## α-cristobalite SiO2(101) slab terminated by 4.9 single Si–OH groups per nm² of surface, etch step (*O)3Si(CH3) + HF(g) → (*O)2SiF(CH3) + *OH (HF breaking the Si-O back bond), 1.63 nm² cell
HSE06-D3(BJ)//r²SCAN+rVV10 with a CCSD(T) cluster correction results
remark: r2SCAN+rVV10 missed its lab check on barriers
Ea (from the adsorbed state): 1.73 eV
saddle-point energy relative to the separated-reactant asymptote: 1.16 eV
reverse activation barrier: 0.55 eV